{"compound": "free-standing Hf0.5Zr0.5O2 slab (parent phase: polar orthorhombic Pca21, orientation: (111), cation layers: 5)", "system": "polar axis: c, ordering: alternate Hf and Zr planes, adsorbate loading per face: 3 H2O per 45 Å²", "method": "PBEsol on r2SCAN+rVV10 geometries", "remark": "not checked against measurements; includes the effect of the field from its faces' net charge", "surface excess energy per unit area relative to the parent crystal and gaseous H2O at 0 K, averaged over both sides [J m-2]": 0.004, "energy with respect to the bulk monoclinic (P21/c) phase and isolated H2O at 0 K [meV per cation]": 56.3}